Calculations on the Hf_Zr defect in Zr₃Au₃Cu₂ [P-62m] (sublattice concentration 1/9) with r2SCAN+SOC (remark: doubtful: it includes the strain energy of another functional's geometry) yield a ΔE_sub of 0.1 eV.
Calculations on Ta₁₀CoIr [C2/m] with DFT (PBEsol) (remark: doubtful: it relaxed to a cell whose proportions differ from the given one's by over 8%) yield a magnetic moment of 0.0 μ_B/atom.
With DFT (PBEsol), we obtain for the Sc_Bi⁰ defect in Sc₁₀Ga₃Bi₃ [P-62m] (32-site supercell) a DOS near EF (about ±0.4 eV) of 0.960 states/eV per atom.
With DFT-LDA, we obtain for the (010) facet of Na₅InO₄ [Pmmn] (15.2 Å slab) a VBM depth below vacuum of 4.0 eV.
Calculations on the (11-20) facet of hexagonal perovskite RbCoCl₃ [P6₃/mmc] (13.8 Å slab) with HSE06 hybrid DFT (remark: doubtful: the cell's symmetry or starting geometry may have kept it from a lower structure) yield a VBM depth below vacuum of 7.3 eV.
Calculations on HfMo₂O₈ [P-3m1] with rev-vdW-DF2 yield a formation energy of -2.6 eV atom⁻¹.
With SOGGA11, we obtain for InSb₂S₄F [C2/m] an electron effective mass m* of 0.33 m_0.
With r2SCAN+D3(BJ), we obtain for the N_S defect (site 1 of 5) in Sn₃PtS₅Se₃ [Pm] (sublattice concentration 1/10) an a-axis lattice constant of 6.358 angstrom, a b-axis lattice constant of 3.679 angstrom, a cell length c of 11.73 angstrom, a ⟨d⟩ from the doped site to its 3 NNs of 2.226 angstrom and a relative variation of the volume per atom of -1.986 %.
With DFT (PBEsol), we obtain for the V_F⁰ defect (site 1 of 3) in a sheet of In₃SeF₇ (vs. pure elements, 33 atoms/cell) an energy of formation of 4.4 eV.
Calculations on the (110) surface of TiTaW2 [F-43m] (4.5 Å film) with MACE-MPA-0 (machine-learned potential) yield a surface energy per unit area of 2.4 J m⁻².
Calculations on the (101) facet of Ta₄FeRh [P4/mcc] (7.8 Å slab) with HSE06 hybrid DFT (remark: doubtful: it includes the strain energy of another functional's geometry) yield a surface energy per unit area of 2.8 J m⁻².
Calculations on Mn2Ga3 [P4/m] with PBEsol+DMFT yield a largest paramagnetic-state d-shell local moment at long times of 2.763 μ_B and a largest instantaneous d-electron local moment of 3.115 μ_B.
Calculations on the V_Sb⁰ defect in Ti₄SiC₂Sb [P-6m2] (32-site supercell) with DFT (PBEsol) yield a DOS near EF (about ±0.4 eV) of 0.518 states/eV per atom.
With r2SCAN+rVV10, we obtain for the Ga_Si defect in Ti₃Si [Cmcm] (sublattice concentration 1/8) a DOS near EF (about ±0.4 eV) of 0.889 states/eV per atom.
With MS0, we obtain for the (110) facet of Ca₂Au₃Al₄Si₂ [Cmmm] (8.1 Å slab) a DOS near EF (about ±0.2 eV) of 0.411 states/eV per atom.
With PET-MAD-S 1.6 (machine-learned potential), we obtain for In6Se3S5 [Cm] a V/N of 25 Å3/atom.
Calculations on Ta₄VN₅ [P-6m2] with r2SCAN+D3(BJ) yield a DOS near EF (about ±0.4 eV) of 0.073 states/eV per atom.
With HSE06 hybrid DFT, we obtain for In substituting for Al in CaAl2B2O7 [R32] (1 in 8) a computed largest energy gap near the Fermi level of 5.998 eV and a computed occupied-unoccupied gap of 5.998 eV.
With r2SCAN meta-GGA, we obtain for a neutral In-on-Ga antisite (site 3 of 3) in InGa5P6 [P-4m2] (24-atom cell) a mean radial displacement of the defect's first coordination shell (positive outward) of 0.133 angstrom and a maximum atomic displacement in the host lattice of 0.142 angstrom.
Calculations on the Liᵢ⁰ defect in BaSrGa₄O₈ [P-31m] (42-site supercell) with r2SCAN meta-GGA yield a maximum atomic displacement in the host lattice of 0.412 angstrom.
Calculations on the (100) facet of AuSn₅Sb₄ [I4/mmm] (4.2 Å slab) with r2SCAN meta-GGA (remark: doubtful) yield a DOS near EF (about ±0.2 eV) of 0.472 states/eV per atom.
Calculations on the (010) facet of Ag₄Al₃ [Cm] (7.4 Å slab) with DFT (PBEsol) yield a work function φ of 4.2 eV.
With PBE0+SOC, we obtain for KAu2PSe4 [I222] a computed largest energy gap near the Fermi level of 2.393 eV and a computed occupied-unoccupied gap of 2.393 eV.
With DFT-LDA, we obtain for the (11-20) surface of BaHfAs2 [R-3m] (10.0 Å film) a work function φ of 3.6 eV.